VWS3Se in Imm2, neutral Vac_W, supercell size: 24 atoms by PBEsol+DMFT => largest paramagnetic-state d-shell local moment at long times 0.492 Bohr magnetons, max. d-shell μ_inst 1.833 Bohr magnetons
Fe7Si in I4/mmm by PBEsol+DMFT => largest paramagnetic-state d-shell local moment at long times 2.199 Bohr magnetons, max. d-shell μ_inst 2.518 Bohr magnetons
BiRhBaO6 in P312 by PBEsol+DMFT => largest paramagnetic-state d-shell local moment at long times 1.265 Bohr magnetons, max. d-shell μ_inst 1.828 Bohr magnetons
VZr2Hf2S10 in C2/m, Ga_Zr, 1 out of 4 by PBEsol+DMFT => largest paramagnetic-state d-shell local moment at long times 1.077 Bohr magnetons, max. d-shell μ_inst 1.909 Bohr magnetons
Cu3YSr2O6 in P4/mmm by PBEsol+DMFT => largest paramagnetic-state d-shell local moment at long times 0.750 Bohr magnetons, max. d-shell μ_inst 0.909 Bohr magnetons
Al6Ir3Co3Ta4 in Fmm2 by PBEsol+DMFT => largest paramagnetic-state d-shell local moment at long times 0.471 Bohr magnetons, max. d-shell μ_inst 1.516 Bohr magnetons, quasiparticle mass enhancement 1.268
MnSrGe(100) surface in P4/nmm, t_film = 7.9 Å by PBEsol+DMFT => largest paramagnetic-state d-shell local moment at long times 2.578 Bohr magnetons, max. d-shell μ_inst 2.966 Bohr magnetons
CoRh2Sb in I4/mmm by PBEsol+DMFT => largest paramagnetic-state d-shell local moment at long times 1.682 Bohr magnetons, max. d-shell μ_inst 1.891 Bohr magnetons
Cs2MnCl4 in C2/m, Bi substituting for Mn, 1 in 4 by PBEsol+DMFT => largest paramagnetic-state d-shell local moment at long times 4.876 Bohr magnetons, max. d-shell μ_inst 4.888 Bohr magnetons
Zn5Co6Hf, thin (010)-oriented layer, roughly 12 Å in thickness, a {110} face of the cubic parent, outermost zinc substituted with indium by PBEsol+DMFT => largest paramagnetic-state d-shell local moment at long times 0.368 Bohr magnetons, max. d-shell μ_inst 1.415 Bohr magnetons, quasiparticle mass enhancement 1.630
Fe3La2 in P-3m1 by PBEsol+DMFT => largest paramagnetic-state d-shell local moment at long times 1.477 Bohr magnetons, max. d-shell μ_inst 2.190 Bohr magnetons
Ni4Pt2Co in P-1 by PBEsol+DMFT => largest paramagnetic-state d-shell local moment at long times 1.282 Bohr magnetons, max. d-shell μ_inst 1.780 Bohr magnetons, quasiparticle mass enhancement 2.424
VTa8N9 in R3m, two solute atoms far from each other by PBEsol+DMFT => largest paramagnetic-state d-shell local moment at long times 0.094 Bohr magnetons, max. d-shell μ_inst 1.650 Bohr magnetons
V2CuO6 in P-1 by PBEsol+DMFT => largest paramagnetic-state d-shell local moment at long times 0.773 Bohr magnetons, max. d-shell μ_inst 1.451 Bohr magnetons
PdNaO6I in P312 by PBEsol+DMFT => largest paramagnetic-state d-shell local moment at long times 0.038 Bohr magnetons, max. d-shell μ_inst 1.108 Bohr magnetons
Zr2MnIn2S6 in C2/m, neutral V_Zr, supercell size: 33 atoms by PBEsol+DMFT (remark: not the ground state) => largest paramagnetic-state d-shell local moment at long times 4.226 Bohr magnetons, max. d-shell μ_inst 4.327 Bohr magnetons
NiPdBaO4 in Imma, Sr_Ba, 1 out of 4 by PBEsol+DMFT => largest paramagnetic-state d-shell local moment at long times 1.872 Bohr magnetons, max. d-shell μ_inst 1.913 Bohr magnetons
GaFe2Sr3O9 in P-3m1, neutral V_Sr (site 1 of 2), supercell size: 45 atoms by PBEsol+DMFT => largest paramagnetic-state d-shell local moment at long times 3.075 Bohr magnetons, max. d-shell μ_inst 3.322 Bohr magnetons
Ru5Ir2Ni3 in P3m1, Mo substituting for Ru (site 5 of 5), 20% Mo by PBEsol+DMFT => largest paramagnetic-state d-shell local moment at long times 0.387 Bohr magnetons, max. d-shell μ_inst 1.748 Bohr magnetons
Ni6MnSb in P-6m2, Pt_Ni (site 2 of 2), 1 out of 18 by PBEsol+DMFT (remark: not the ground state) => largest paramagnetic-state d-shell local moment at long times 3.677 Bohr magnetons, max. d-shell μ_inst 3.809 Bohr magnetons
C15 Co2Nb in Fd-3m, La_Nb, 1 out of 8 by PBEsol+DMFT => largest paramagnetic-state d-shell local moment at long times 0.249 Bohr magnetons, max. d-shell μ_inst 1.761 Bohr magnetons
GaCrB2O6 in R-3, neutral V_Ga, supercell size: 40 atoms by PBEsol+DMFT => largest paramagnetic-state d-shell local moment at long times 2.977 Bohr magnetons, max. d-shell μ_inst 3.119 Bohr magnetons
Zn2Ni6Ge(10-10) surface in P-62m, t_film = 11.7 Å by PBEsol+DMFT => largest paramagnetic-state d-shell local moment at long times 0.278 Bohr magnetons, max. d-shell μ_inst 1.000 Bohr magnetons, quasiparticle mass enhancement 1.707
Cr2MgTe4 in Fd-3m by PBEsol+DMFT => largest paramagnetic-state d-shell local moment at long times 3.434 Bohr magnetons, max. d-shell μ_inst 3.624 Bohr magnetons
NiCu4Rh3 in Cmmm by PBEsol+DMFT => largest paramagnetic-state d-shell local moment at long times 0.412 Bohr magnetons, max. d-shell μ_inst 1.237 Bohr magnetons, quasiparticle mass enhancement 1.428
Co5Si in P4/mmm by PBEsol+DMFT => largest paramagnetic-state d-shell local moment at long times 0.997 Bohr magnetons, max. d-shell μ_inst 1.675 Bohr magnetons, quasiparticle mass enhancement 2.453
CuCo3Ru(11-20) surface in R3m, t_film = 6.3 Å by PBEsol+DMFT => largest paramagnetic-state d-shell local moment at long times 1.311 Bohr magnetons, max. d-shell μ_inst 1.772 Bohr magnetons, quasiparticle mass enhancement 2.664
Pd2TeSeI4 in Pm by PBEsol+DMFT => largest paramagnetic-state d-shell local moment at long times 0.021 Bohr magnetons, max. d-shell μ_inst 0.757 Bohr magnetons, quasiparticle mass enhancement 1.015
Co2Ge3O8 in C2/m, (110) surface, 14.7 Å film by PBEsol+DMFT => largest paramagnetic-state d-shell local moment at long times 2.916 Bohr magnetons, max. d-shell μ_inst 2.932 Bohr magnetons
MoW3Nb2C6 in Pmm2, P_C (site 4 of 6), with 8.33% phosphorus by PBEsol+DMFT => largest paramagnetic-state d-shell local moment at long times 0.091 Bohr magnetons, max. d-shell μ_inst 1.713 Bohr magnetons
ScVP2O8 in C2/m, neutral O vacancy (site 2 of 3), 36-atom cell by PBEsol+DMFT => largest paramagnetic-state d-shell local moment at long times 1.977 Bohr magnetons, max. d-shell μ_inst 2.160 Bohr magnetons
PdPt4Fe5(110) surface in P2/m, t_film = 4.6 Å by PBEsol+DMFT => largest paramagnetic-state d-shell local moment at long times 2.808 Bohr magnetons, max. d-shell μ_inst 2.958 Bohr magnetons